Crystal  Space group  Functional  Polycrystalline transverse sound velocity [km s⁻¹]  θD from the mean sound velocity [K]
monoclinic LiAg2Ga3O6  C2/m, #12  r2SCAN  2.614  387.0